We ran r²SCAN + Kubo-Greenwood on PBEsol geometries on antisite mixing between the sublattices of ZrSi₂ (space group Cmcm) (long-range order parameter S = 0.76, with 1 fully ordered and 0 fully disordered, static lattice, directionally averaged) (remark: not checked against measurements; the lattice partly rebuilt itself on relaxing) and found that its residual resistivity is 202 μΩ cm.